ordered InP0.5As0.5 (#115) by PET-OMAD-S (machine-learned potential) → bulk modulus 59 GPa
HgZnSeTe (#160) by Stillinger-Weber (force field) (remark: without LO-TO splitting) → highest zone-center phonon 306 cm⁻¹